DFT results

Ta7Ir [Im-3m] by PBEsol (remark: without LO-TO splitting) → highest-frequency Γ mode without LO–TO splitting 191 cm⁻¹